Computed values

r2SCAN+SOC gives the neutral V(Sn) defect (next to 4 S and 2 Te) in HfSnS2Te2 [Cm] (36-site supercell, all Δμ = 0 relative to the elemental phases) (remark: doubtful: it includes the strain energy of another functional's geometry) an E_f of 1.85 eV.
BEEF-vdW gives the (100) La2ScGe2 surface [P4/mbm] (14.9 Å slab) an E_vac − EF of 2.81 eV.